clean (0001) surface of ruthenium in comparison with amorphous Al$_2$O$_3$ bearing 7.2 OH per square nanometer, initial uptake of tricarbonyl(trimethylenemethane)ruthenium after the inhibitor acetic acid (100 Pa; a full layer wherever it stays), precursor at 10 Pa / transition-state theory on r2SCAN+rVV10 (no better than guessing on published processes) (remark: this method missed its lab check on sticking probabilities; first steps on ideal surfaces, not a film's selectivity; one patch of a glass that a learned potential made; the slab has a lower form; this approach missed its lab check on selectivity; uptake on Al2O3 is rough; uptake on Ru(0001) is rough) / log10 of the uptake selectivity for Ru(0001) over Al$_2$O$_3$ (ratio of rates) at 150 °C: -8.6 / log10 of the uptake selectivity for Ru(0001) over Al$_2$O$_3$ (ratio of rates) at 250 °C: -6.9 / log10 of the uptake selectivity for Ru(0001) over Al$_2$O$_3$ (ratio of rates) at 350 °C: -5.7